{"formula": "B5N3P2", "sg": "Cm", "xc": "BEEF-vdW", "near-Fermi-level density of states (DOS, window half-width ≈ 0.4 eV) [states/eV per atom]": 0.134}
{"formula": "B2NAs", "sg": "Pmn2_1", "xc": "r²SCAN", "mass density [g/cc]": 4.808, "mean nearest-neighbor separation [Å]": 1.704, "a-axis length [Å]": 2.989, "lattice parameter b [Å]": 5.223, "c [Å]": 4.890, "average distance from As to its 4 nearest neighbors [Å]": 1.990}
{"formula": "MnCu5", "sg": "Cmmm", "xc": "GGA-PBEsol", "formation energy [eV atom⁻¹]": 0.09}
{"formula": "RbK2LaCl6", "sg": "R3", "xc": "HSE", "computed direct gap Eg,dir [eV]": 6.697}